- ScTaNi2Pt4 (Pmm2): r2SCAN meta-GGA relative change in magnetic moment per unit volumetric strain, (dM/M)/(dV/V) 9.17, K 219 GPa